Br2Cl4MnTl2 [#139] by GAM → net moment 0.33 μB per atom
TlNi3O6 [C2/m], (010) surface, 16.9 Å film by DFT-r2SCAN → net moment 0.10 μB per atom